Compound  Space group  Case  Method  Result
rhombohedral Y2SiCl2  R-3m  temperature: 600, bands: hse06  Boltzmann transport with scattering in proportion to the density of states (r2SCAN's bands fitted to HSE06's, with spin-orbit coupling)  thermoelectric power of the undoped compound at 600 K, with relaxation time inversely proportional to the density of states -251 μV/K
Li4CaBi2  R-3m  temperature: 600  scattering in proportion to the density of states in r2SCAN with spin-orbit coupling  thermoelectric power of the undoped compound at 600 K, with relaxation time inversely proportional to the density of states 284 μV/K
hexagonal nickel hafnium sulfide NiHfS2  P63mc  temperature: 600  scattering in proportion to the density of states in r2SCAN  thermoelectric power of the undoped compound at 600 K, with relaxation time inversely proportional to the density of states 605 μV/K
hexagonal barium palladium telluride BaPdTe  P-6m2  -  scattering in proportion to the density of states in r2SCAN with spin-orbit coupling  thermoelectric power of the undoped compound at 600 K, with relaxation time inversely proportional to the density of states -8 μV/K; Seebeck coefficient at 600 K and an electron concentration of 10²⁰ cm⁻³ with a scattering rate proportional to the density of states -3 μV/K; p-type Seebeck coefficient S (10²⁰ cm⁻³, 600 K, DOS-proportional scattering) 33 μV/K